DFT results

* rhombohedral LuLaO2 in R-3m, no. 166: WC N(E) within ~0.2 eV of EF 0.219 states/eV per atom
* Cr8Ru in I4/mmm, (110) surface, 18.1 Å film: PBEsol N(E) within ~0.2 eV of EF 1.107 states/eV per atom
* tetragonal CoPt2 in I4/mmm, no. 139, (100) face, 4.0-Å-thick slab: r2SCAN+rVV10 N(E) within ~0.2 eV of EF 0.811 states/eV per atom, spin polarization near EF -54.73 %, maximum site-projected spin moment 2.267 μB
* tetragonal Ti4MoIr3 in I4/mmm, no. 139, (100) face, 10.9-Å-thick slab: LDA N(E) within ~0.2 eV of EF 0.651 states/eV per atom
* tetragonal PtPd8 in I4/mmm, no. 139, (001) face, 7.8-Å-thick slab: BEEF-vdW N(E) within ~0.2 eV of EF 2.046 states/eV per atom
* Mg3RhPt2In3 in P-62m, (10-10) surface, 20.0 Å film: PBEsol N(E) within ~0.2 eV of EF 0.466 states/eV per atom
* tetragonal Ta4WCr in P4/mmm, no. 123, (110) face, 4.5-Å-thick slab: HSE06 (remark: doubtful) N(E) within ~0.2 eV of EF 0.750 states/eV per atom
* BaNi3 in R-3m, (11-20) surface, 6.1 Å film: HSE06 N(E) within ~0.2 eV of EF 0.255 states/eV per atom, spin polarization near EF 29.85 %, maximum site-projected spin moment 0.997 μB
* monoclinic NbWGe2Si2 in C2/m, no. 12, (100) face, 16.3-Å-thick slab: optB88-vdW N(E) within ~0.2 eV of EF 0.455 states/eV per atom
* tetragonal Sc5Co4Ga in P4/mmm, no. 123, (110) face, 8.8-Å-thick slab: LDA N(E) within ~0.2 eV of EF 0.842 states/eV per atom, maximum site-projected spin moment 0.000 μB
* tetragonal RuIr4Co3 in P4/mmm, no. 123, (110) face, 3.7-Å-thick slab: PBEsol N(E) within ~0.2 eV of EF 1.882 states/eV per atom, spin polarization near EF -16.64 %, maximum site-projected spin moment 1.271 μB
* Fe3Pt2Ni in P4/mmm, (110) surface, 11.2 Å film: r2SCAN N(E) within ~0.2 eV of EF 0.685 states/eV per atom, spin polarization near EF -52.69 %, maximum site-projected spin moment 3.399 μB
* Ir8Co in I4/mmm, (100) surface, 12.1 Å film: PBEsol N(E) within ~0.2 eV of EF 1.320 states/eV per atom, spin polarization near EF -5.25 %, maximum site-projected spin moment 1.106 μB
* triclinic Ag7Al3 in P-1, no. 2: optB88-vdW (remark: doubtful) N(E) within ~0.2 eV of EF 0.233 states/eV per atom
* VGa3 in I4/mmm, (100) surface, 9.2 Å film: LDA N(E) within ~0.2 eV of EF 0.656 states/eV per atom
* LaRhPdSi2 in I-4m2, (100) surface, 8.3 Å film: r2SCAN+SOC N(E) within ~0.2 eV of EF 0.462 states/eV per atom
* SrNi2Ge2 in I4/mmm: vdW-DF2 N(E) within ~0.2 eV of EF 0.614 states/eV per atom
* monoclinic Ca2Pd3Sb2 in C2/m, no. 12, (100) face, 14.9-Å-thick slab: r2SCAN N(E) within ~0.2 eV of EF 0.449 states/eV per atom
* hexagonal CaVGe3 in P63/mmc, no. 194, (10-10) face, 15.9-Å-thick slab: HISS N(E) within ~0.2 eV of EF 0.189 states/eV per atom
* Y2Pt6Al, (001) thin film, around 12 Å in thickness, indices relative to the ordered structure's axes, outermost Pt exchanged for Cu: r2SCAN N(E) within ~0.2 eV of EF 0.407 states/eV per atom
* tetragonal YSc4Pd5 in P4/mmm, no. 123: HISS N(E) within ~0.2 eV of EF 0.412 states/eV per atom
* orthorhombic NbRh in Pmma, no. 51, (110) face, 7.8-Å-thick slab: PBEsol N(E) within ~0.2 eV of EF 0.891 states/eV per atom
* Hf4TiC5 in I4/m, (100) surface, 14.4 Å film: rev-vdW-DF2 (remark: doubtful) N(E) within ~0.2 eV of EF 0.138 states/eV per atom
* YbAl2Ge2, (0001) film, about 14 Å thick, with In for the outermost Al: PBEsol (remark: doubtful) N(E) within ~0.2 eV of EF 1.252 states/eV per atom